Simulation summary

hybrid DFT (HSE06) run on Zr3Co4Ge4 [Immm] finished: cell volume per atom = 14.6 Å³/atom
DFT (r2SCAN) run on ZrNbV2N4 [Pmm2] finished: cell volume per atom = 9.9 Å³/atom
r²SCAN+rVV10 run on CaGeSeO6 [No. 149] finished: cell volume per atom = 11.5 Å³/atom
DFT (r2SCAN) run on Zn2Ni3W [No. 123] finished: cell volume per atom = 12.1 Å³/atom